Computed values

1. molysite (iron(III) chloride): r²SCAN+U enthalpy of formation -1.05 eV/atom; vs experimental value: formation enthalpy = -399.49 kJ/mol (298.15 K)
2. KInBr3 in P-3: r²SCAN+rVV10 enthalpy of formation -1.38 eV/atom
3. Al3MgY2 in R-3m, #166: DFT-r2SCAN enthalpy of formation -0.45 eV/atom
4. Si2BON3 in P2_1/m, #11: DFT-r2SCAN enthalpy of formation -1.52 eV/atom
5. HfCdTl2Se4 in I-42m, #121: r²SCAN+rVV10 enthalpy of formation -0.88 eV/atom
6. Pd2FeRb2Se4 in Fmmm, #69: r²SCAN+rVV10 enthalpy of formation -0.75 eV/atom
7. MgNa2Cl4 in Pbam, #55: DFT-PBE enthalpy of formation -1.86 eV/atom
8. GdTe2O5Cl in Cmcm: r²SCAN+rVV10 enthalpy of formation -1.74 eV/atom
9. Fe6K2O11 in P1, #1: DFT-r2SCAN enthalpy of formation -1.55 eV/atom
10. cubic perovskite rubidium manganese trifluoride: r²SCAN+rVV10 enthalpy of formation -3.04 eV/atom
11. LaRh2Zn2 in I4/mmm: DFT-PBE enthalpy of formation -0.53 eV/atom
12. Zn2Mn2KAs3 in Pmmm, #47: DFT-r2SCAN enthalpy of formation -0.48 eV/atom
13. CrY3O6 in R3, #146: r²SCAN+U enthalpy of formation -3.48 eV/atom
14. Li6NI2Br in I4/m: DFT-r2SCAN enthalpy of formation -1.09 eV/atom
15. Cr2SI2 in Fddd, #70: r²SCAN+rVV10 enthalpy of formation -0.63 eV/atom
16. Cd2P3I in C2/c, #15: DFT-PBE enthalpy of formation -0.25 eV/atom
17. PdLi2Te2 in P-3m1, #164: r²SCAN+rVV10 enthalpy of formation -0.58 eV/atom
18. Ti2Sb in Cmce, #64: DFT-PBE enthalpy of formation -0.48 eV/atom
19. Sc2O3 in Pbcn: DFT-PBE enthalpy of formation -3.47 eV/atom; vs experimental value: Sc2O3 (Ia-3): formation enthalpy = -1906.7 kJ/mol (298 K)
20. Ba5As3H in P63/mcm: r²SCAN+rVV10 enthalpy of formation -1.27 eV/atom
21. Ni6Fe2O9 in P-31m: r²SCAN+U enthalpy of formation -1.33 eV/atom
22. Rh2NiHf3As3 in P3m1, #156: DFT-r2SCAN enthalpy of formation -0.91 eV/atom
23. VSb2O5 in C2/c, #15: DFT-PBE enthalpy of formation -1.67 eV/atom
24. Fe3Ga in Pm-3n: DFT-PBE enthalpy of formation -0.06 eV/atom
25. BiGa2Sb in R3m, #160: DFT-PBE enthalpy of formation -0.07 eV/atom
26. SnCs2O2Se in Cmcm, #63: r²SCAN+rVV10 enthalpy of formation -1.66 eV/atom
27. LuTaO4 (lutetium tantalate) in I4_1/a, #88: r²SCANh enthalpy of formation -3.53 eV/atom
28. VMnNaO4 in P-1, #2: r²SCAN+U enthalpy of formation -2.29 eV/atom
29. rhombohedral ZIS: r²SCAN+rVV10 enthalpy of formation -0.76 eV/atom
30. PaPtSe4 in P2/m, #10: r²SCAN+rVV10 enthalpy of formation -0.96 eV/atom
31. CrLaN3 in Pm-3m, #221: DFT-PBE enthalpy of formation -0.61 eV/atom
32. V2CsHS2 in Cmcm, #63: r²SCAN+rVV10 enthalpy of formation -0.68 eV/atom